elementary step SiH2I2* → SiHI2* + H* on tetragonal MoSi2(112) (Si termination) with C6H6 pre-adsorbed at 1.8 per nm², periodic surface cell of 1.65 square nanometres / rev-vdW-DF2 (remark: not checked against measurements; an adsorbed state may be short-lived) / ΔE of reaction with adsorbates at infinite separation: -0.92 eV
dissociation of adsorbed CHCHCCH(O)CH2CH2CCH into adsorbed CHCHCCH(O)CH2CH2CC and H on Rh(100) / rev-vdW-DF2 (remark: not checked against measurements) / ΔE of reaction with adsorbates at infinite separation: -0.03 eV